Calculated properties

formula, space group, system, theory, remark, total magnetization of the cell [μ_B], maximum spin magnetic moment on a single atom [μ_B]
CoCs2S2F, P-3m1, "neutral Co-on-S antisite defect, 24-atom supercell", r2SCAN, doubtful, 5, 1.557